First-principles data

Y2Ni4SbAs3 in P-4m2 was studied in r²SCAN, where its optical reflectivity R at 450 nm equals 47 %, its optical reflectivity R at 550 nm equals 50 %, its optical reflectivity R at 633 nm equals 49 % and its optical reflectivity R at 650 nm equals 49 %.